Computed values

## TiTa in P4/mmm, tetragonal
r2SCAN+SOC results
density of states within about 0.4 eV of the Fermi level: 1.599 states/eV per atom